DFT results

| Formula | Method | Remark | E_segr vs the same defect in bulk NiSi (<0 = bound) [eV] |
|---|---|---|---|
| diffusion of the pair of substitutional Sn and a vacancy on Ni sites along the (110) twin boundary in MnP-type NiSi | RPBE | not checked against measurements; the defect's lowest form includes an antisite, and might come apart | -1.04 |